formula; case; functional; remark; IR band strength gained per cell, quoted for a single line with the same peak height [km/mol]
alpha-cristobalite SiO₂ (101) surface carrying 4.9 × 10¹⁴ single silanols/cm²; gain peak (mostly the O-H stretch of hydrogen-bonded OH bonded to Si) in the infrared difference spectrum (after less before, reacting groups only, field normal to the surface, 20 cm-1 line width) of the step O-HfCl3* + H2O2 → O-HfCl2(OOH)* + HCl (earlier: HfCl4 binds at O-H and loses Cl as HCl), 1.6 nm² surface cell; r²SCAN+rVV10; "not checked against measurements; the product may have lower forms"; 210
Si(110) covered with hydrogen except at the reacting site; gain peak (mostly the symmetric Si-H stretch of SiH3 bonded to Ge) in the infrared difference spectrum (after less before, reacting groups only, field normal to the surface, 20 cm-1 line width) of the step Si2H6(g) → SiH3* + SiH3* (at two bonded surface atoms (bare Si and bare Ge)), 1.3 nm² surface cell; r²SCAN+rVV10; "not checked against measurements; the product may have lower forms"; 43
β-Si₃N₄(0001) with surface densities of 6.0 nm⁻² for NH₂ and 6.0 nm⁻² for NH; gain peak (mostly the twist of NH2 bonded to two Si) in the infrared difference spectrum (after less before, reacting groups only, field normal to the surface, 20 cm-1 line width) of the step N-H* + MoF6 → N-MoF5* + HF, 1.5 nm² surface cell; r²SCAN+rVV10; "not checked against measurements; other bonds also changed, which the equation doesn't show; the product may have lower forms"; 45
hydroxylated alpha-Al₂O₃ (0001) carrying 15.3 × 10¹⁴ bridging OH/cm²; "gain peak (mostly the O-H stretch of hydrogen-bonded OH bonded to two Al and Hf; the higher in wavenumber of 2 such) in the infrared difference spectrum (after less before, reacting groups only, field normal to the surface, 20 cm-1 line width) of the step O-H* + Hf(OMe)4 → O-Hf(OMe)3* + MeOH, 1.4 nm² surface cell"; r²SCAN+rVV10; "not checked against measurements; the product may have lower forms"; 3.5